Simulation summary

Within hybrid DFT (HSE06), a (100) film of BaNi2Si (about 10 Å thick) is found to have a calculated E_g of 0.0 eV. Within rVV10, a 2D form of molybdenum nitride trichloride (P-1, no. 2) (1-layer-thick film) is found to have a calculated E_g of 1.6 eV.